{"formula": "orthorhombic Fe3Co2Ni7 intermetallic", "sg": "#47", "case": "-3% equibiaxial strain in (001), other strain components zero", "xc": "MACE-MPA-0 (machine-learned potential)", "energy relative to the unstrained cell [meV/atom]": 31.02, "mean in-plane stress, positive in tension [GPa]": -16.32}
{"formula": "Al2SeS", "sg": "Pmn21", "xc": "PET-MAD-S 1.6 (machine-learned potential)", "bulk modulus [GPa]": 38}
{"formula": "cubic W3Pt intermetallic", "sg": "#221", "xc": "DFT (PBEsol)", "density [g/cm³]": 20.11, "mean distance to the nearest neighbour [Å]": 2.793, "lattice constant a [Å]": 3.950, "mean distance from the W site to its 12 nearest neighbours [Å]": 2.793}
{"formula": "trigonal Cu2SSe", "sg": "#156", "case": "uniaxially strained by +1.5% along [0001]", "xc": "DFT (PBE)", "volume [Å³/atom]": 19}
{"formula": "trigonal Ga2InN3 (gallium indium nitride)", "sg": "#164", "case": "with the lattice vectors of Sc2InN3", "xc": "DFT (PBEsol)", "calculated band gap [eV]": 0.0}
{"formula": "Zn2InAl3O8", "sg": "R-3m", "case": "at 12 GPa", "xc": "r2SCAN meta-GGA", "electron effective mass [m_e]": 0.35}
{"formula": "rhombohedral PbSb2P2I2", "sg": "#160", "xc": "DFT (PBE)", "density of states within about 0.2 eV of the Fermi level [states/eV per atom]": 0.577}
{"formula": "monoclinic TiTaMoSi6 (titanium tantalum molybdenum silicide)", "sg": "#3", "xc": "r2SCAN meta-GGA", "density of states within about 0.2 eV of the Fermi level [states/eV per atom]": 0.307}